Formula  Space group  Case  Method  Remark  Result
tetragonal barium vanadium oxide Ba2V2O5  #123  Ti on the vanadium site, 1 in 8  AM05  -  density of states within about 0.4 eV of the Fermi level 0.546 states/eV per atom; spin polarisation near the Fermi level 47.46 %; largest spin moment on one atom 1.940 μB
monoclinic strontium tin oxide Sr6Sn2O  #14  neutral vacancy on the O sublattice, 36-atom cell  r2SCAN  -  mean outward shift of the defect site's first shell of neighbours 0.108 Å; largest shift of a host atom 0.154 Å
cubic La-Y-Os compound LaYOs4  #216  neutral vacancy on the La sublattice, 48-atom cell, from the pure elements  r2SCAN+SOC  doubtful: it includes the strain energy of another functional's geometry  formation energy 3.3 eV
rhombohedral Ca-Pd-Au-Ag compound Ca4PdAu2Ag(11-20)  #166  12.6 Å film  PBEsol  -  work function 2.9 eV
trigonal tungsten molybdenum chromium nitride WMo2CrN4  #156  C on the N site (site 5 of 8), 12.5% C  AM05  doubtful: the average over energy may be far from the value at the Fermi level itself, and can even change the other way  density of states within about 0.4 eV of the Fermi level 0.438 states/eV per atom
orthorhombic barium strontium aluminum oxide BaSrAl4O8  #44  neutral vacancy on the O sublattice (site 3 of 3), 28-atom cell  r2SCAN  -  calculated widest gap near the Fermi level 3.524 eV; calculated gap between filled and empty levels 3.524 eV
wolframite-type ScTaO4  -  Au on the Sc site, 1 in 4  r2SCAN  -  calculated widest gap near the Fermi level 1.987 eV; calculated gap between filled and empty levels 0.601 eV
Sc-Ni-Al compound ScNiAl2  -  (001)-oriented film, about 13 Å thick  HISS  doubtful: the average over energy may be far from the value at the Fermi level itself, and can even change the other way  density of states within about 0.2 eV of the Fermi level 0.293 states/eV per atom
tetragonal zirconium rhenium telluride Zr14ReTe12  #87  -  r2SCAN+D3(BJ)-ATM+SOC  -  density of states within about 0.4 eV of the Fermi level 0.574 states/eV per atom
monoclinic manganese aluminum boride MnAlB(010)  #12  4.4 Å film  r2SCAN+rVV10  -  magnetic moment 0.7 μB per atom
IrO3  R-3c  (11-20) surface, 12.0 Å film  r2SCAN  -  work function 6.8 eV
triclinic In5AlN5As  #1  -  mBEEF  -  density of states within about 0.4 eV of the Fermi level 0.063 states/eV per atom
monoclinic Co-Ag-Cu compound CoAg3Cu2(110)  #12  10.3 Å film  r2SCAN+rVV10  doubtful: it includes the strain energy of another functional's geometry  surface energy 1.6 J/m²
tetragonal calcium lanthanum telluride CaLa4Te5  #87  neutral N at an interstitial site, 30-atom cell, from the pure elements  PET-OMat-S (machine-learned potential)  -  formation energy -1.5 eV
orthorhombic lead cadmium telluride PbCd4Te5  #44  -  PET-OMat-S (machine-learned potential)  -  volume 39 Å³ per atom
monoclinic scandium zirconium nitride ScZr5N6  #12  -  PBEsol  -  density of states within about 0.4 eV of the Fermi level 0.282 states/eV per atom; shear modulus (Hill average) 167.0 GPa; Young's modulus (Hill average) 412.9 GPa; Poisson's ratio (Hill average) 0.236; longitudinal speed of sound in a polycrystal 8.349 km/s; transverse speed of sound in a polycrystal 4.907 km/s
monoclinic Ba2P7Br  #11  neutral vacancy on the P sublattice (site 3 of 5), 40-atom cell  r2SCAN  -  calculated widest gap near the Fermi level 1.126 eV; calculated gap between filled and empty levels 0.315 eV
monoclinic Zr2Nb2Fe4AsP3  #6  -  r2SCAN  -  density 7.795 g/cm³; mean distance to the nearest neighbour 2.390 Å; lattice constant a 6.260 Å; lattice constant b 3.688 Å; lattice constant c 7.007 Å; β of the conventional cell 90.31 °
orthorhombic Fe-Ni compound Fe3Ni4(001)  #71  8.7 Å film  PBEsol  -  density of states within about 0.2 eV of the Fermi level 0.907 states/eV per atom; spin polarisation near the Fermi level -60.50 %; largest spin moment on one atom 2.647 μB
rhombohedral Mg-Sc-Ag-Zn compound MgSc4AgZn2  #166  -  MACE-MPA-0 (machine-learned potential)  -  bulk modulus 62 GPa
monoclinic Ru-Co-Ni compound RuCo2Ni2(001)  #12  10.6 Å film  r2SCAN  -  surface energy 2.7 J/m²
Mg5PdZn2  Fmmm  Co substituting for Pd, 1 in 8  PBEsol  doubtful  net spin moment of the cell 0.567 μB; largest spin moment on one atom 0.575 μB
tetragonal iron rhodium germanide FeRh2Ge(100)  #139  7.9 Å film  LDA  -  work function 5.0 eV
orthorhombic Ga5Al3AsSb7  #25  Cd on the Al site (site 2 of 3), 1 in 6  PET-MAD-S 1.6+D3(BJ) (machine-learned potential)  -  substitution energy 0.7 eV
cubic calcium indium oxide Ca6InO8  #225  neutral vacancy on the O sublattice (6-fold site), 30-atom cell, from the pure elements  PBEsol  -  formation energy 2.8 eV
ZnGeO3  Pnma  Mg substituting for Ge, 1 in 8  LDA  -  net spin moment of the cell 1.923 μB; largest spin moment on one atom 0.144 μB
orthorhombic B2NP  #26  -  HSE06  -  lattice constant a 2.870 Å; lattice constant b 5.017 Å; lattice constant c 4.761 Å; density 3.227 g/cm³; mean distance to the nearest neighbour 1.689 Å; shortest distance between two atoms 1.594 Å
Al6SbPAs4  Cm  -  PET-OMAD-S (machine-learned potential)  -  volume 23 Å³ per atom
tetragonal Pt-Ni-Pd-Cu compound Pt4Ni5PdCu2  #107  -  PBEsol  -  formation energy 0.0 eV per atom
sanguite (KCuCl3)  -  (001) slab, 8.6 Å film  PBEsol+DMFT  not the ground state  largest lasting moment of a d shell in the paramagnet 0.043 μB; largest instantaneous moment of a d shell 0.468 μB
LuBiO3  R3c  -  r2SCAN+D4  -  volume 15 Å³ per atom
cubic Rh-Ga compound Rh3Ga  #221  -  PBEsol  -  formation energy -0.3 eV per atom